Simulation summary

HSE06 on r²SCAN geometries gives an O atom (neighbours Zn at 1.91 Å (which has 5 O), Zn at 1.94 Å (4 O), In at 2.15 Å (4 O); 2.87 Å from the defect) at an O vacancy (charge +1; the missing O was bonded to 3 In; nearest metals In at 1.5 Å, In at 1.9 Å, In at 3.4 Å, Zn at 3.5 Å and In at 3.5 Å) in amorphous InZnO_x (In/Zn = 2/1) (remark: a learned potential made the glass; it may ionize in a larger cell; this form is never the stable one in HSE06) a s-projected atomic spin population (PAW sphere) of 0.006 electrons and a p contribution to the atom's net spin in its projector augmented-wave (PAW) sphere of 0.057 electrons.
LAK on r²SCAN geometries gives an In atom (neighbours O at 2.01, 2.07, 2.12, 2.18 and 2.44 Å; nearest metal Zn at 3.00 Å; 4.78 Å from the defect) at an O vacancy (charge +1; the missing O was bonded to 2 In and 1 Zn; nearest metals In at 1.9 Å, In at 2.2 Å, Zn at 2.5 Å, Ga at 3.4 Å and Ga at 3.6 Å) in InGaZnO4 in the amorphous phase (remark: a learned potential made the glass; this form is never the stable one in HSE06) a s-projected atomic spin population (PAW sphere) of 0.001 electrons, a p contribution to the atom's net spin in its projector augmented-wave (PAW) sphere of 0.000 electrons and a d-projected spin population within the atomic PAW sphere of 0.000 electrons.